Simulation summary

According to r2SCAN+rVV10, Bi3Te2Se2 (C2/m) has a volume-specific absorption cross-section σ_abs/V of a small sphere in H₂O (400–700 nm) of 9.4 μm²/μm³ and a volume-specific absorption cross-section σ_abs/V of a small sphere in H₂O (700–1350 nm) of 3.0 μm²/μm³.